When rupture of the Sc-N linkage in the Sc(OH)F(H2O)-NHSc(OH)2(H2O) cluster (a model of ScN) by H2O2 with its O-O bond intact, in water (with 3 more explicit water molecules and 1 mol dm⁻³ etchant, entering group attaches to the metal first, not the most favourable route found) is calculated with r2SCAN-D4/SMD//B3LYP-D4 (remark: this method missed its lab check; the metal has fewer neighbors than in many solids, so may react far more easily than its film; the metal may hold too few waters; ωB97M-V's barriers on metals are below measured ones; forms with a further bridge, which can be much lower, were left out), the Δ‡G at 25 °C (greatest increase from the reactants or any preceding local minimum) is 41.9 kJ/mol.